α-cristobalite SiO2(101) with 4.9 single silanols per nm², band of the O-H stretch of OH bonded to Hf (the highest in wavenumber of 3 such; one mode per cell) at the reacting site before the step Hf-O-H* + Hf(NMe2)4 → Hf-O-Hf(NMe2)3* + HNMe2 (earlier: HfCl4 binds at O-H and loses Cl as HCl, then H2O replaces the grafted group's Cl with OH, releasing HCl (three times)), 1.6 nm² cell / DFT (PBEsol) / average interatomic distance in the bonds that stretch 0.964 Å